DFT results

GeSc$_{2}$Te$_{4}$ (Cmme) was studied in B3LYP (remark: doubtful: it includes the strain energy of another functional's geometry), where its configurational energy (I$\bar{4}$m2 ordering taken as zero) equals 9.896 meV atom⁻¹.

tin bismuth selenide (SnBi$_{2}$Se$_{4}$) (Cccm) was studied in GGA-PBEsol, where its configurational energy (I$\bar{4}$m2 ordering taken as zero) equals -8.453 meV atom⁻¹.

Within rSCAN, indium gallium arsenide (InGa$_{2}$As$_{3}$) (C222) (remark: doubtful: it includes the strain energy of another functional's geometry) is found to have a configurational energy (I$\bar{4}$m2 ordering taken as zero) of -0.370 meV atom⁻¹.

Within GGA-PBEsol, Al$_{2}$BP$_{3}$ (C222$_{1}$) (C2221 ordering) is found to have a configurational energy (I$\bar{4}$m2 ordering taken as zero) of -82.08 meV atom⁻¹.